DFT results

* Sc<sub>3</sub>Ir<sub>2</sub>Mg<sub>3</sub> (P-62m): MACE-MPA-0 (machine-learned potential) bulk modulus 83 GPa
* LiCr<sub>2</sub>IO<sub>6</sub> (R3): BEEF-vdW largest spin moment on one atom 2.667 μB
* Pd<sub>6</sub>NiAg (P4/mmm), under uniaxial strain of +1% in the [001] direction: PBEsol density of states within about 0.2 eV of the Fermi level 1.536 states/eV per atom, spin polarisation near the Fermi level -40.22 %, largest spin moment on one atom 0.761 μB, orbital moment of the most magnetic element 0.096 μB, energy relative to the unstrained cell 0.460 meV/atom, uniaxial stress, positive in tension 1.072 GPa
* BaBi<sub>2</sub>S<sub>4</sub> (Cmcm): HSE06 calculated band gap 1.5 eV
* Zr3Bi2P (Cmcm): r2SCAN+SOC density of states within about 0.4 eV of the Fermi level 0.523 states/eV per atom
* SnMoS4 (I41md): PBEsol volume 21 Å³/atom
* C<sub>8</sub>H<sub>7</sub>NO<sub>2</sub> (P2<sub>1</sub>), under 0.5 GPa: rVV10 (remark: without LO-TO splitting) highest zone-center phonon 3294 cm-1
* Mn<sub>2</sub>V<sub>3</sub>GaS<sub>8</sub> (R-3m): HISS (remark: not the ground state) magnetic moment 1.1 μB/atom
* Na2InBiI6 (R3), biaxially strained by -0.5% in the (0001) plane: B3PW91 calculated band gap 2.6 eV
* Sc<sub>5</sub>Ru<sub>4</sub>In (P4/mmm): PBEsol bulk modulus 123 GPa
* SrAl2 (P6/mmm), on the lattice of SrGa2: PBEsol bulk modulus 61 GPa
* Ti<sub>2</sub>Ni<sub>4</sub>ZnAl (P-3m1): PBEsol formation energy -0.5 eV/atom
* CuMo<sub>8</sub> (I4/mmm), under uniaxial strain of +1.5% in the [110] direction: r2SCAN density of states within about 0.2 eV of the Fermi level 0.731 states/eV per atom, energy relative to the unstrained cell 2.138 meV/atom, uniaxial stress, positive in tension 3.072 GPa
* Sn2Pb3Se2Te3 (Imm2): r2SCAN volume 32 Å³/atom
* ZrGaMg<sub>2</sub> (I4/mmm): PBEsol volume 20 Å³/atom
* Al4NP2As (Pmm2): AM05 (remark: doubtful) hole mass (harmonic mean over directions) 0.374 m_e